Within r2SCAN+rVV10, CuAu₃Te₄ in P4̄3m is found to have a net magnetic moment μ of 0.00 Bohr magnetons per atom.
Within r2SCAN+rVV10, Th₂COTe in Cccm is found to have a net magnetic moment μ of 0.00 Bohr magnetons per atom.